Simulation summary

We ran PBEsol + Landauer transport on the Σ9 (110)/(-7-78)[1-10] asymmetric tilt grain boundary in bcc Ta (remark: the same calculation in r2SCAN missed its lab check; may depend on the cell's size) and found that its RA is 1.07 fΩ m², its mean electron reflection probability for incidence from the (110) grain is 65.2 %, its mean electron reflection probability for incidence from the (-7-78) grain is 65.4 % and its Landauer conductance divided by cross-sectional area is 0.6113 ×10¹⁵ S/m². When vacancy-assisted Ga migration in TiRu (Pm-3m) (substitutional on the Ti site, paired with V_Ti) is calculated with optB86b-vdW on r2SCAN geometries (remark: not checked against measurements; an upper bound; activation energies built on it missed their lab check), the migration barrier in all three dimensions is 2.62 eV and the highest saddle-point energy for solute jumps, relative to the most stable solute–vacancy pair is 1.91 eV. We ran rev-vdW-DF2 on r2SCAN+rVV10 geometries on the reaction B-O + CH3OH → B-OCH3 + H-O of one molecule with one B-O bond in borophosphosilicate glass with three B and two P to 14 Si (modelled as Si28B6P4O75) (at one 1.37 Å bond picked for a low transition state, with the attacked B bonded to 3 O, and the leaving O to 1 B and 1 Si at an angle of 125° to the bond) (remark: not checked against measurements; the glass is a bond-switching model) and found that its insertion energy of the intact molecule from the gas phase to a site beside the bond in the empty glass is -0.60 eV. When the reaction SiH2I2* → SiH2I* + I* on Si-terminated MnP-type RhSi(011) (axes b < a < c) precovered with 12.6 Si per nm² (1.58 nm² cell) is calculated with r2SCAN+rVV10//rev-vdW-DF2 (remark: the same calculation in rev-vdW-DF2 missed its lab check on clean surfaces' barriers; the search may have missed a lower arrangement of the layer), the forward activation barrier from the adsorbed reactant is 0.27 eV, the transition-state energy relative to the separately adsorbed products is 1.44 eV and the TS energy vs. gas-phase reactant is -0.39 eV.